DFT results

We ran r2SCAN on HSE06 geometries on Ge on Al's site next to a vacancy of N in wurtzite AlN (P63mc) (charge -1, spin 1/2, about Cs symmetry, nucleus: Al with 4 N at 1.86 to 1.90 Å, 5.27 Å from the atom with the most spin, mean of 2 alike) (remark: this charge is never the stable one; the sign means little, as η is near 1) and found that its e²qQ/h of ²⁷Al is 2.24 MHz.

We ran PBEsol on HSE06 geometries on the Hf-Hf pair (Hf_Al–Hf_Al) in alpha-alumina (charge 0, spin 1, about Ci symmetry, nucleus: Al with 6 O at 1.84 to 1.99 Å, 3.27 Å from the atom with the most spin, mean of 2 alike) (remark: the ground state is unsure) and found that its e²qQ/h of ²⁷Al is -2.85 MHz and its atomic spin population (Voronoi partitioning) is 0.006 electrons.